Relaxed structures from a DFT study of a free-standing (111) film of 5 cation layers cut from cubic (fluorite, Fm-3m) CeO2; with 2 × (O added as a peroxide) on each face per 51 Å² cell

They can include metastable forms, forms that only their symmetry keeps from distorting, and reference structures, such as a clean host or a free molecule. Many lattices were held, and may come from another functional. Learned potentials proposed many of the starting structures, and made any amorphous part.

A film (20 Ce and 44 O atoms), relaxed in r2SCAN+rVV10:
64
Lattice="7.6747 0 0 3.8374 6.6465 0 0 0 29.8" pbc="T T F"
O 6.738 2.759 7.024
O 8.657 6.082 7.024
O 3.74 0.057 7.72
O 5.659 3.381 7.719
O 1.96 3.301 7.959
O 3.879 6.624 7.959
Ce 5.81 1.078 8.557
Ce 7.729 4.401 8.557
Ce 1.854 1.147 8.704
Ce 3.773 4.471 8.704
O 3.868 2.2 9.426
O 5.786 5.523 9.426
O 7.65 2.231 9.468
O 9.569 5.555 9.468
O 1.91 1.115 10.948
O 3.829 4.438 10.948
O 5.766 1.104 10.978
O 7.685 4.427 10.978
Ce 3.855 2.207 11.752
Ce 7.66 2.226 11.776
Ce 5.774 5.53 11.752
Ce 9.579 5.549 11.776
O 3.824 0.009 12.542
O 5.743 3.333 12.542
O 1.935 3.316 12.552
O 3.853 6.639 12.552
O 3.849 2.21 14.122
O 7.666 2.222 14.113
O 5.768 5.534 14.122
O 9.585 5.546 14.113
Ce 3.834 0.004 14.909
Ce 1.925 3.321 14.891
Ce 5.753 3.327 14.909
Ce 3.844 6.645 14.891
O 1.91 1.114 15.678
O 5.768 1.103 15.687
O 3.829 4.438 15.678
O 7.687 4.426 15.687
O 3.825 0.009 17.248
O 5.744 3.332 17.248
O 1.935 3.315 17.258
O 3.854 6.639 17.258
Ce 1.904 1.118 18.048
Ce 5.774 1.099 18.023
Ce 3.823 4.441 18.048
Ce 7.693 4.422 18.023
O 7.668 2.221 18.821
O 9.587 5.544 18.821
O 3.849 2.211 18.852
O 5.768 5.534 18.852
O 5.784 1.093 20.332
O 7.703 4.417 20.332
O 1.892 1.125 20.374
O 3.81 4.449 20.374
Ce 3.905 2.177 21.096
Ce 5.824 5.501 21.096
Ce 7.624 2.247 21.243
Ce 9.543 5.57 21.243
O 3.799 0.024 21.841
O 5.718 3.347 21.841
O 2.018 3.267 22.079
O 3.937 6.59 22.079
O 6.697 0.568 22.776
O 8.616 3.891 22.776

A film (20 Ce and 44 O atoms), relaxed in r2SCAN+rVV10:
64
Lattice="7.6747 0 0 3.8374 6.6465 0 0 0 29.8" pbc="T T F"
O 6.739 2.759 7.025
O 8.657 6.082 7.025
O 3.739 0.058 7.717
O 5.658 3.382 7.716
O 1.96 3.301 7.958
O 3.879 6.625 7.959
Ce 5.81 1.079 8.556
Ce 7.728 4.402 8.556
Ce 1.853 1.148 8.704
Ce 3.772 4.471 8.703
O 3.868 2.2 9.424
O 5.787 5.522 9.425
O 7.65 2.232 9.468
O 9.568 5.555 9.468
O 1.91 1.115 10.948
O 3.829 4.437 10.948
O 5.765 1.104 10.977
O 7.684 4.427 10.977
Ce 3.854 2.208 11.752
Ce 7.66 2.226 11.777
Ce 5.773 5.53 11.752
Ce 9.578 5.549 11.776
O 3.824 0.009 12.541
O 5.743 3.332 12.542
O 1.932 3.316 12.553
O 3.851 6.641 12.551
O 3.848 2.212 14.12
O 7.664 2.222 14.117
O 5.765 5.535 14.12
O 9.584 5.547 14.113
Ce 0.004 0 14.892
Ce 3.833 0.004 14.903
Ce 1.923 3.322 14.896
Ce 5.751 3.327 14.909
O 1.912 1.114 15.677
O 5.762 1.102 15.692
O 3.827 4.438 15.676
O 7.684 4.43 15.685
O 3.819 0.005 17.244
O 5.745 3.334 17.247
O 0.014 0.001 17.257
O 1.93 3.313 17.266
Ce 1.91 1.107 18.049
Ce 5.767 1.093 18.027
Ce 3.828 4.442 18.045
Ce 7.68 4.442 18.022
O 3.865 2.187 18.848
O 7.654 2.229 18.824
O 9.581 5.558 18.816
O 5.757 5.541 18.868
O 3.791 4.431 20.325
O 7.708 4.427 20.328
O 1.893 1.141 20.369
O 5.792 1.082 20.389
Ce 3.911 2.156 21.099
Ce 7.641 2.325 21.143
Ce 5.747 5.524 21.181
Ce 9.572 5.524 21.242
O 5.737 3.306 21.828
O 3.821 0.019 21.878
O 1.985 3.228 22.05
O 7.679 0.119 22.056
O 8.625 3.88 22.775
O 3.87 5.534 22.763

A film (20 Ce and 44 O atoms), relaxed in r2SCAN+rVV10:
64
Lattice="7.6747 0 0 3.8374 6.6465 0 0 0 29.7" pbc="T T F"
O 8.611 2.757 6.976
O 6.692 6.08 6.975
O 3.936 0.056 7.666
O 2.018 3.379 7.665
O 5.716 3.3 7.908
O 11.472 6.623 7.909
Ce 1.866 1.077 8.506
Ce 7.621 4.4 8.505
Ce 5.822 1.145 8.654
Ce 3.903 4.469 8.654
O 3.808 2.197 9.375
O 7.7 2.231 9.418
O 9.563 5.521 9.375
O 5.782 5.552 9.418
O 1.91 1.102 10.925
O 5.765 1.112 10.9
O 3.846 4.436 10.899
O 7.666 4.426 10.928
Ce 3.822 2.205 11.702
Ce 7.689 2.224 11.727
Ce 5.772 5.547 11.726
Ce 9.576 5.529 11.703
O 3.847 0.008 12.493
O 1.932 3.328 12.491
O 5.742 3.317 12.503
O 11.502 6.638 12.501
O 3.831 2.21 14.071
O 7.681 2.22 14.064
O 5.765 5.542 14.072
O 9.584 5.535 14.063
Ce 1.923 3.323 14.85
Ce 5.751 3.323 14.85
Ce 3.837 6.643 14.841
Ce 3.837 0.002 14.859
O 1.909 1.111 15.637
O 5.765 1.104 15.628
O 3.831 4.436 15.629
O 7.681 4.425 15.636
O 3.828 0.008 17.198
O 1.932 3.318 17.208
O 5.742 3.328 17.197
O 3.847 6.638 17.207
Ce 1.902 1.116 17.996
Ce 5.772 1.099 17.974
Ce 3.822 4.441 17.997
Ce 7.689 4.421 17.973
O 3.846 2.21 18.801
O 7.666 2.22 18.772
O 5.765 5.533 18.799
O 9.585 5.544 18.775
O 1.889 1.124 20.325
O 5.782 1.093 20.282
O 3.808 4.448 20.325
O 7.7 4.415 20.282
Ce 3.904 2.177 21.046
Ce 5.823 5.5 21.046
Ce 7.622 2.246 21.194
Ce 9.541 5.569 21.193
O 3.797 0.023 21.791
O 5.716 3.346 21.792
O 2.018 3.266 22.034
O 3.936 6.589 22.034
O 6.694 0.567 22.725
O 8.612 3.89 22.724

A film (20 Ce and 44 O atoms), relaxed in r2SCAN+rVV10:
64
Lattice="7.6747 0 0 3.8374 6.6465 0 0 0 29.7" pbc="T T F"
O 7.641 1.116 6.988
O 2.885 2.77 6.976
O 9.525 3.421 7.701
O 3.832 6.529 7.694
O 5.773 3.344 7.922
O 7.69 6.631 7.871
Ce 1.938 1.125 8.509
Ce 5.763 1.124 8.569
Ce 3.87 4.324 8.607
Ce 7.599 4.493 8.651
O 3.802 2.222 9.423
O 7.721 2.219 9.425
O 9.617 5.509 9.381
O 5.72 5.568 9.361
O 1.93 1.091 10.935
O 5.754 1.109 10.882
O 3.858 4.421 10.926
O 7.645 4.463 10.903
Ce 3.832 2.208 11.728
Ce 7.683 2.208 11.705
Ce 9.601 5.543 11.701
Ce 5.745 5.557 11.723
O 7.659 0.003 12.492
O 5.765 3.315 12.507
O 9.582 3.337 12.483
O 7.693 6.646 12.506
O 3.826 2.22 14.068
O 7.686 2.211 14.073
O 5.751 5.549 14.057
O 9.6 5.536 14.072
Ce 3.842 0 14.848
Ce 5.761 3.323 14.846
Ce 7.671 0.004 14.852
Ce 9.59 3.328 14.853
O 1.925 1.101 15.642
O 5.75 1.114 15.628
O 3.85 4.431 15.632
O 7.664 4.439 15.627
O 3.854 0.001 17.208
O 7.658 0.005 17.194
O 5.768 3.313 17.216
O 9.585 3.335 17.193
Ce 1.931 1.094 17.976
Ce 5.75 1.107 17.999
Ce 3.843 4.442 17.972
Ce 7.667 4.442 17.995
O 3.817 2.229 18.774
O 7.705 2.187 18.797
O 9.596 5.541 18.818
O 5.746 5.558 18.765
O 1.955 1.082 20.339
O 5.734 1.141 20.318
O 3.873 4.428 20.277
O 7.63 4.431 20.275
Ce 7.751 2.157 21.049
Ce 3.805 2.326 21.093
Ce 9.587 5.525 21.131
Ce 5.737 5.525 21.191
O 7.66 0.018 21.829
O 9.577 3.306 21.778
O 3.844 0.12 22.005
O 5.825 3.229 21.999
O 4.789 3.879 22.724
O 7.707 5.535 22.712
